Calculated properties

According to PET-OMat-S (machine-learned potential), the barium gold antimonide Ba2AuSb [#123] has an enthalpy of formation of -0.8 eV per atom. According to DFT-HSE06, ordered Mg0.25Hg0.75Se0.25Te0.75 [#160] has an enthalpy of formation of -0.5 eV per atom. At the DFT (LDA) level, MgB2C2 [#140] shows an enthalpy of formation of 0.0 eV per atom. At the DFT (LDA) level, ordered In0.5Al0.5Ge [#123] shows an enthalpy of formation of 0.1 eV per atom.